BaCu2TiS4 [I222]; r²SCAN; electron density of states mass: 1.8 m_e; effective density of conduction states at 300 K: 6.3e+19 per cm³; distance to the next conduction band: 0.13 eV; hole mass: 0.63 m_e; hole density of states mass: 0.70 m_e; effective density of valence states at 300 K: 1.5e+19 per cm³